Calculated properties

[r²SCAN] strontium rhodium phosphide (Sr4Rh7P6) in Im-3m, No. 229: second-order elastic constant C11 = 140 GPa, second-order elastic constant C12 = 73.5 GPa, second-order elastic constant C44 = 77.4 GPa